Computed values

tetragonal NPbSc2Y (P4/mmm), element: N, hole: whole / r²SCAN, with a whole hole (remark: may be 1 to 2 eV off in a magnet with no gap) / N K-edge energy at the first inflection point (full core hole): 396.9 eV / N K-edge first-peak energy with a full core hole: 397.6 eV / energy of the strongest N K-edge peak (full core hole): 401.4 eV
tetragonal GeNPtSc2SrTh (P4/nmm), element: N, hole: whole / r²SCAN, with a whole hole / N K-edge energy at the first inflection point (full core hole): 397.3 eV / N K-edge first-peak energy with a full core hole: 397.9 eV / σ_abs at the first N K-edge XAS peak (FCH): 1.234 Mb / energy of the strongest N K-edge peak (full core hole): 401.9 eV
Ti8C2N5 (Immm), element: N, hole: whole / r²SCAN, with a whole hole / N K-edge energy at the first inflection point (full core hole): 397.1 eV / N K-edge first-peak energy with a full core hole: 399.5 eV / σ_abs at the first N K-edge XAS peak (FCH): 1.761 Mb / energy of the strongest N K-edge peak (full core hole): 399.5 eV